| formula | space group | system | functional | result |
|---|---|---|---|---|
| CMoTi | P3m1, trigonal | - | DFT-PBE | cell length a 3.015 angstrom; cell parameter along the c axis 4.822 angstrom |
| BiSbSeTe2 | - | sheet | DFT-PBE | cell length a 4.283 angstrom; cell parameter along the b axis 7.436 angstrom; thickness d from the bottommost to the topmost atom 7.203 angstrom |
| Ga$_2$Pt | I4/mmm, tetragonal | zinc-on-gallium substitution, doped with 12.5% zinc and biaxially strained by -0.8% in the (001) plane | DFT-PBE | cell length a 4.215 angstrom; cell parameter along the c axis 6.048 angstrom; mean distance between the dopant and its 4 nearest neighbours 2.627 angstrom; per-atom volume change ΔV/V$_0$ -0.611 % |
| CoPtNi | P4/nmm | Pd substituting for Pt, 25% Pd | DFT-PBEsol | cell length a 2.625 angstrom; cell parameter along the c axis 10.49 angstrom; mean distance between the dopant and its 12 nearest neighbours 2.618 angstrom; per-atom volume change ΔV/V$_0$ -0.413 % |
| N$_6$Sc$_5$Y | P2/m, monoclinic | - | DFT-PBEsol | cell length a 5.558 angstrom; cell parameter along the b axis 3.208 angstrom; cell parameter along the c axis 7.854 angstrom; density ρ 4.717 g/cm³; average nearest-neighbor distance 2.236 angstrom; β (conventional cell) 90.02 deg |
| ordered GaTe$_{0.5}$Se$_{0.5}$ | P6$_3$mc, hexagonal | arsenic-on-selenium substitution, substituted fraction x = 1/8 | PBE+D3(BJ) | cell length a 3.945 angstrom; cell parameter along the c axis 16.09 angstrom; mean distance between the dopant and its 3 nearest neighbours 2.461 angstrom; per-atom volume change ΔV/V$_0$ -1.214 % |
| Ga$_5$InN$_6$ | Pm, monoclinic | - | DFT-PBE | cell length a 5.682 angstrom; cell parameter along the b axis 3.271 angstrom; cell parameter along the c axis 8.034 angstrom |
| TaMoSe4 | C2/m | - | PBE+D3(BJ) | cell length a 25.76 angstrom; cell parameter along the b axis 3.351 angstrom; cell parameter along the c axis 5.821 angstrom; density ρ 8.039 g/cm³; average nearest-neighbor distance 2.553 angstrom; β (conventional cell) 102.9 deg |